DFT results

transition-state theory on rev-vdW-DF2//r2SCAN+rVV10 run on amorphous Al2O3 with 7.2 OH per nm², reaction Mo(cht)(CO)3 → Mo(cht)(CO)2* + CO (Mo(cht)(CO)3 = tricarbonyl(cycloheptatriene)molybdenum) at a full inhibitor layer of ethanol (bound by EtOH + OH* → C2H5O* + H2O; 5.4 per nm²), less one molecule per cell,, 1.11 nm² cell, gas at 10 Pa (remark: not checked against measurements; a spectator ligand has slipped on or left its metal; from a constrained structure, not a true saddle; one patch of a glass that a learned potential made; the separated products may be too high; the slab has a lower form; with estimated vibrations) finished: log10 of the net rate per site in s⁻¹ at 150 °C, for this reaction in the absence of competing ones = -34.4, log10 of the net rate per site in s⁻¹ at 250 °C, for this reaction in the absence of competing ones = -28.2, log10 of the net rate per site in s⁻¹ at 350 °C, for this reaction in the absence of competing ones = -24.0
transition-state theory on r2SCAN+rVV10 run on bare tungsten(110), reaction [C5H4N]* + Mo(CO)6 → [C5H4N]Mo(CO)5* + CO at a full inhibitor layer of pyridine (bound by pyridine → C5H4N* + ½ H2; 4.7 per nm²), less one molecule per cell,, 1.48 nm² cell, gas at 10 Pa (remark: not checked against measurements; from a constrained structure, not a true saddle; other bonds change too; the top may be a constrained point on the way into the layer; with estimated vibrations) finished: log10 of the net rate per site in s⁻¹ at 150 °C, for this reaction in the absence of competing ones = -8.0, log10 of the net rate per site in s⁻¹ at 250 °C, for this reaction in the absence of competing ones = -6.9, log10 of the net rate per site in s⁻¹ at 350 °C, for this reaction in the absence of competing ones = -6.1
transition-state theory on optB88-vdW//r2SCAN+rVV10 run on bare ruthenium(0001), reaction Ru(tmm)(CO)3 → C7H5O3Ru* + H* (by C-H scission; Ru(tmm)(CO)3 = tricarbonyl(trimethylenemethane)ruthenium) at a full inhibitor layer of butanal (bound by butanal → C4H7O* + ½ H2; 3.8 per nm²), 1.57 nm² cell, gas at 10 Pa (remark: not checked against measurements; assumes that the H is carried off; the inhibitors move aside, over an unknown barrier; with estimated vibrations) finished: log10 of the net rate per site in s⁻¹ at 150 °C, for this reaction in the absence of competing ones = -5.1, log10 of the net rate per site in s⁻¹ at 250 °C, for this reaction in the absence of competing ones = -4.4, log10 of the net rate per site in s⁻¹ at 350 °C, for this reaction in the absence of competing ones = -3.9
transition-state theory on optB88-vdW//r2SCAN+rVV10 run on a-SiO2 slab with 4.1 surface OH per nm², reaction O-H* + MoCl5 → O-MoCl4* + HCl at a full inhibitor layer of trimethoxy(phenyl)silane (bound by SiPh(OMe)3 + H* → SiC8H11O2* + CH4O; 2.1 per nm²), less one molecule per cell,, 1.45 nm² cell, gas at 10 Pa (remark: not checked against measurements; one patch of a glass that a learned potential made; the reference layer relaxed to a lower form; the slab has a lower form; with estimated vibrations) finished: log10 of the net rate per site in s⁻¹ at 250 °C, for this reaction in the absence of competing ones = 1.0, log10 of the net rate per site in s⁻¹ at 400 °C, for this reaction in the absence of competing ones = 0.7, log10 of the net rate per site in s⁻¹ at 550 °C, for this reaction in the absence of competing ones = 0.5
transition-state theory on rev-vdW-DF2//r2SCAN+rVV10 run on amorphous HfO2 with 6.7 OH per nm², reaction O-H* + HfCp(NMe2)3 → O-Hf(C5H5)(NMe2)2* + HNMe2 (HfCp(NMe2)3 = (cyclopentadienyl)tris(dimethylamido)hafnium) at a full inhibitor layer of acetylacetone (enol) (bound by Hacac + OH* → C5H7O2* + H2O; 3.3 per nm²), less one molecule per cell,, 1.19 nm² cell, gas at 10 Pa (remark: not checked against measurements; a surface atom is drawn up, over an unknown barrier; an unconfirmed saddle; one patch of a glass that a learned potential made; with estimated vibrations) finished: log10 of the net rate per site in s⁻¹ at 150 °C, for this reaction in the absence of competing ones = -15.3, log10 of the net rate per site in s⁻¹ at 250 °C, for this reaction in the absence of competing ones = -13.3, log10 of the net rate per site in s⁻¹ at 350 °C, for this reaction in the absence of competing ones = -11.9
transition-state theory on rev-vdW-DF2//r2SCAN+rVV10 run on amorphous Si3N4 with 4.3 NH2 and 4.3 NH per 100 Å² of surface, reaction Mo(CO)6 → Mo(CO)5* + CO at a full inhibitor layer of pivalic acid (bound by tBuCOOH + NH2* → C5H9O2* + NH3; 3.4 per nm²), less one molecule per cell,, 1.16 nm² cell, gas at 10 Pa (remark: not checked against measurements; its edge-sharing tetrahedra may be unusually reactive; one patch of a glass that a learned potential made; the slab has a lower form; with estimated vibrations) finished: log10 of the net rate per site in s⁻¹ at 150 °C, for this reaction in the absence of competing ones = -17.4, log10 of the net rate per site in s⁻¹ at 250 °C, for this reaction in the absence of competing ones = -14.2, log10 of the net rate per site in s⁻¹ at 350 °C, for this reaction in the absence of competing ones = -11.9
transition-state theory on rev-vdW-DF2//r2SCAN+rVV10 run on TiN (100), bare, reaction Mo(PhEt)2 → Mo(PhEt)* + PhEt* (Mo(PhEt)2 = bis(ethylbenzene)molybdenum) at a full inhibitor layer of butanethiol (bound by BuSH → C4H9S* + ½ H2; 5.6 per nm²), less one molecule per cell,, 1.78 nm² cell, gas at 10 Pa (remark: not checked against measurements; a structure isn't fully relaxed; from a constrained structure, not a true saddle; its electronic state is in doubt; the final products' energy is unknown; the inhibitors move aside, over an unknown barrier; the reference layer relaxed to a lower form; with estimated vibrations) finished: log10 of the net rate per site in s⁻¹ at 150 °C, for this reaction in the absence of competing ones = -94.4, log10 of the net rate per site in s⁻¹ at 250 °C, for this reaction in the absence of competing ones = -76.7, log10 of the net rate per site in s⁻¹ at 350 °C, for this reaction in the absence of competing ones = -64.6
transition-state theory on optB88-vdW//r2SCAN+rVV10 run on bare molybdenum(110), reaction [C4H7O]* + MoCl5 → Cl* + [C4H7O]MoCl4* at a full inhibitor layer of butanal (bound by butanal → C4H7O* + ½ H2; 5.9 per nm²), 1.54 nm² cell, gas at 10 Pa (remark: not checked against measurements; each molecule is taken to wait as the bound ion; no saddle was found; the adsorbed precursor is ionized, so this holds only at about one per cell; the product can fall back, so it assumes a further step that takes 1 s; the products lie above the transition state; with estimated vibrations) finished: log10 of the net rate per site in s⁻¹ at 250 °C, for this reaction in the absence of competing ones = -16.8, log10 of the net rate per site in s⁻¹ at 400 °C, for this reaction in the absence of competing ones = -15.4, log10 of the net rate per site in s⁻¹ at 550 °C, for this reaction in the absence of competing ones = -15.2
transition-state theory on r2SCAN+rVV10 run on bare Cu(100), reaction HfCl4 → HfCl3* + Cl* at a full inhibitor layer of (dimethylamino)trimethylsilane (bound by SiMe3(NMe2) → SiC5H14N* + ½ H2; 2.0 per nm²), less one molecule per cell,, 1.01 nm² cell, gas at 10 Pa (remark: not checked against measurements; the product can fall back, so it assumes a further step that takes 1 s; with estimated vibrations) finished: log10 of the net rate per site in s⁻¹ at 150 °C, for this reaction in the absence of competing ones = -3.6, log10 of the net rate per site in s⁻¹ at 250 °C, for this reaction in the absence of competing ones = -2.8, log10 of the net rate per site in s⁻¹ at 350 °C, for this reaction in the absence of competing ones = -2.2